Calculated properties

We ran PBEsol+D3 on a vacancy-ordered double perovskite Cs2TeCl6(111) slab in Fm-3m (6.0 Å thick) and found that its electron affinity is 3.5 eV. When a two-dimensional crystal of AlB5N6 in Cm (1L) is calculated with r2SCAN+rVV10 (remark: doubtful), the electron affinity is 2.0 eV. When a wurtzite MgTe(10-10) slab in P6_3mc (4.0 Å thick) is calculated with LAK, the electron affinity is 2.6 eV. When a two-dimensional crystal of MnP2SnSe4S2 is calculated with DFT-PBE, the electron affinity is 4.1 eV. We ran DFT-PBE on a scheelite-type HfGeO4(001) slab (10.4 Å thick) and found that its electron affinity is 3.7 eV. We ran DFT (LDA) on a sheet of Sb2Te3 in Pnma (2 layers) and found that its electron affinity is 4.3 eV. We ran DFT-r2SCAN on a tetragonal WO3(100) slab in P4/ncc (13.1 Å thick) and found that its electron affinity is 7.5 eV. Measurements on WO3 (P21/c) find an electron affinity of 6.4 eV. When a sheet of W2Mo2Te5Se3 is calculated with DFT-PBE (remark: doubtful), the electron affinity is 3.6 eV.